Within WC, RuPt3 [Pm-3m] is found to have a mean density of states in a window of roughly ±0.4 eV centred on EF of 1.414 states/eV per atom.